Calculated properties

Crystal; Space group; System; Theory; Density of states within about 0.2 eV of the Fermi level [states/eV per atom]
orthorhombic TaNi₃Cu₃Ga; Pmmm, #47; -2.4% uniaxial deformation along [100]; PBE+SOC; 1.052